Calculated properties

With DFT-r2SCAN, we obtain for lead scandium antimonate (Pa-3) a calculated least direct gap of 3.40 eV.
With DFT-HSE06, we obtain for Cs3VTe4 (P213) a calculated least direct gap of 1.78 eV and a calculated band gap with spin-orbit coupling of 1.65 eV.
When WO3 (monoclinic, P21/c) is measured, the band gap is 2.8 eV. With r2SCAN+U, we obtain for tungsten(VI) oxide (P21/c) a calculated least direct gap of 2.32 eV.
With DFT-HSE06, we obtain for Ac1 O3 Y1 (Pnma) a calculated least direct gap of 5.97 eV and a calculated band gap with spin-orbit coupling of 5.79 eV.
With DFT-HSE06, we obtain for Ca2(O2)F2 (C2/m) a calculated least direct gap of 4.90 eV.
Calculations on pyrite-type MnSe2 (Pa-3) with DFT-HSE06 yield a calculated least direct gap of 1.87 eV and a calculated band gap with spin-orbit coupling of 1.60 eV.
With DFT-HSE06, we obtain for PbInSeI (P21/m) a calculated least direct gap of 0.98 eV and a calculated band gap with spin-orbit coupling of 0.58 eV.
With DFT-HSE06, we obtain for F6 O1 Si1 (Cm) a calculated least direct gap of 6.17 eV.
Calculations on monoclinic copper(II) oxide (C2/c) with r2SCAN+U yield a calculated least direct gap of 1.24 eV.
With DFT-HSE06, we obtain for As4 Cu1 Ga1 Si2 (Pc) a calculated least direct gap of 1.28 eV, a density of 4.79 g/cm³ and an energy above competing phases of 9 meV/atom.
Calculations on Ba1 Ge1 Sn1 (Pnma) with DFT-HSE06 yield a calculated least direct gap of 0.81 eV and a calculated band gap with spin-orbit coupling of 0.57 eV.
Calculations on HgCd2ZnSb4 (P21) with DFT-HSE06 yield a calculated least direct gap of 0.58 eV.
Calculations on Ga3Al3O8 (P-1) with DFT-HSE06 yield a calculated least direct gap of 4.67 eV.
With DFT-HSE06, we obtain for Al1 Ge1 N1 Na2 O3 (Pmn21) a calculated least direct gap of 2.81 eV, a density of 3.38 g/cm³ and an energy above competing phases of 214 meV/atom.
With DFT-HSE06, we obtain for In1 Nb1 O6 Ti1 (P42nm) a calculated least direct gap of 3.66 eV.
Calculations on Ba4Ta6O19 (I23) with DFT-HSE06 yield a calculated least direct gap of 3.40 eV.